Calculated properties

| Crystal | Method | Remark | Result |
|---|---|---|---|
| CdS(11$\bar{2}$0) (P6$_3$mc)/ScAuSn(110) (F$\bar{4}$3m) interface | r²SCAN+rVV10 | - | work of separation W$_{sep}$ 1.43 J/m^2; shortest nearest-neighbor distance across the interface 2.49 Å; interfacial dipole 0.48 eV |
| Ir(111) on MoSi2(101) (molybdenum disilicide structure) | r²SCAN+rVV10 | this method failed its lab check | work of separation W$_{sep}$ 4.43 J/m^2; W$_{ad}$ (capped at 2γ_metal) 4.43 J/m^2; equilibrium wetting angle θ$_{eq}$ 58 ° |